First-principles data

Q: What does r²SCAN give for Co₂Ga₂Sn in P3̄m1?
A: The computed band-gap energy is 0.00 eV.